First-principles data

r2SCAN gives the (010) surface of Cu4ZnAl (C2/m) (5.2 Å film) a ⟨dNN⟩ of 2.515 Å, a geometric slab thickness excluding atomic radii of 3.422 Å and a shortest nearest-neighbor distance of 2.502 Å.
PBEsol gives a PdSnSe₂(112̄0) slab (#166) (3.9 Å thick film) a workfunction of 4.6 eV.
PBEsol gives AgCrTe₂ (#166) a magnetization M of 0.8 μB/atom.
OFR2 gives a SrScPt₂Zn(100) slab (#119) (10.4 Å thick film) a calculated band gap Eg of 0.0 eV.
PBEsol gives an iron atom occupying a palladium lattice site (site 3 of 5) in TaPd₁₄Cu (#123) (on 1 of 28 sublattice sites) (remark: doubtful: the average over energy may be far from the value at the Fermi level itself, and can even change the other way) an electronic DOS in a window of about ±0.4 eV centered on the Fermi energy of 0.978 states/eV per atom.
r²SCAN+rVV10 predicts that a neutral gallium-on-tin antisite in La₅Ga₂Sn (#140) (32-atom host supercell, chemical potentials taken from the elemental phases) (remark: doubtful: it includes the strain energy of another functional's geometry) has a defect formation enthalpy ΔHf of 1.0 eV.
HSE06 gives a Ba₂CN₂Br₂(010) slab (#12) (11.5 Å thick film) a calculated smallest valence-to-conduction band gap at the same k-point of 4.037 eV.
rVV10 gives ordered W₀.₆Mo₀.₄SSe (#8) a hole effective mass mh* harmonically averaged over directions of 0.821 m_0.